Simulation summary

Within r2SCAN + Landauer transport, the Σ5 (110)/(7-10)[001] asymmetric tilt grain boundary in bcc W (remark: this method missed its lab check) is found to have a resistance-area product of 1.70 fΩ m², a mean probability of electron backscattering into the (110) grain for incidence from that grain of 56.8 %, a mean probability of electron backscattering into the (7-10) grain for incidence from that grain of 60.9 % and an area-normalised Landauer conductance, G/A of 0.3467 ×10¹⁵ S/m².
Within LAK + Landauer transport, the fcc Ir(111)–C49 ZrSi2(001) contact (listed from the bottom up, matched at 17:4 surface cells, strained by up to 1.6%, each crystal's close-packed rows turned from the last one's by 11°) (remark: the same calculation in r2SCAN missed its lab check on sharp joins of pure metals; an idealized interface; may not be converged) is found to have a resistance-area product of 3.62 fΩ m², a ⟨R⟩ for electrons impinging from the bottom Ir lead of 89.7 %, an averaged electron reflection probability from the overlying ZrSi2 side of 48.1 % and an area-normalised Landauer conductance, G/A of 0.1903 ×10¹⁵ S/m².
Within PBEsol + Landauer transport, fcc-Rh(111)/hcp-Ti(0001)/fcc-Rh(111) with a 2-atomic-layer Ti film (listed from the bottom up, matched at 16:13:16 surface cells, strained by up to 1%, each crystal's close-packed rows turned from the last one's by 14° then 14°, the two leads twinned) (remark: the same calculation in r2SCAN missed its lab check on sharp joins of pure metals; an idealized interface; a lower structure may exist) is found to have a resistance-area product of 1.25 fΩ m², a mean electron reflectivity of 73.5 % and an area-normalised Landauer conductance, G/A of 0.5875 ×10¹⁵ S/m².
Within r2SCAN + Landauer transport, the (40-41) twin boundary in WC-type TaN (remark: this method missed its lab check on pure metals' clean boundaries; a lower structure may exist; sensitive to the cell, as the crystal has few channels; may not be converged) is found to have a resistance-area product of 67.1 fΩ m², a mean electron reflectivity of 69.8 % and an area-normalised Landauer conductance, G/A of 0.01040 ×10¹⁵ S/m².
the asymmetric 35.4° grain boundary (1 -4 1)/(-11 -4 5) (Σ27) in fcc Al was studied in PBEsol + Landauer transport (remark: the same calculation in r2SCAN missed its lab check; a form of nearly equal energy has another resistance), where its resistance-area product equals 0.336 fΩ m², its mean probability of electron backscattering into the (1 -4 1) grain for incidence from that grain equals 34.3 %, its mean probability of electron backscattering into the (-11 -4 5) grain for incidence from that grain equals 33.3 % and its area-normalised Landauer conductance, G/A equals 1.005 ×10¹⁵ S/m².
Within PBEsol + Landauer transport, the bcc W(110) / 3 atomic planes of Ta-terminated rock-salt TaN(111) / fcc Cu(111) junction (listed from the bottom up, matched at 10:9:12 surface cells, strained by up to 4.1%, each crystal's close-packed rows turned from the last one's by 0° then 29°) (remark: the same calculation in r2SCAN missed its lab check on sharp joins of pure metals; an idealized interface) is found to have a resistance-area product of 2.57 fΩ m², a ⟨R⟩ for electrons impinging from the bottom W lead of 69.4 %, a mean electron reflectance for downward incidence from the upper Cu of 74.7 % and an area-normalised Landauer conductance, G/A of 0.2806 ×10¹⁵ S/m².
Within r2SCAN + Landauer transport, the C11b MoSi2(110) / about 10 Å of melt-quenched TaN / C11b MoSi2(110) junction (the lowest in energy of 3 small samples, listed from the bottom up, close-packed rows parallel) (remark: this method missed its lab check on sharp joins of pure metals; a learned potential made the glass; sensitive to the cell, as the crystal has few channels) is found to have a resistance-area product of 16.1 fΩ m², a mean electron reflectivity of 64.8 % and an area-normalised Landauer conductance, G/A of 0.04021 ×10¹⁵ S/m².
Within r2SCAN + Landauer transport, the hcp Ru(0001) / Pd3Si-terminated Fe2P-type Pd2Si(0001) junction (listed from the bottom up, matched at 16:3 surface cells, strained by up to 1.8%, each crystal's close-packed rows turned from the last one's by 21°) (remark: this method missed its lab check on sharp joins of pure metals; an idealized interface; may not be converged) is found to have a resistance-area product of 2.42 fΩ m², a ⟨R⟩ for electrons impinging from the bottom Ru lead of 84.0 %, an averaged electron reflection probability from the overlying Pd2Si side of 45.0 % and an area-normalised Landauer conductance, G/A of 0.2664 ×10¹⁵ S/m².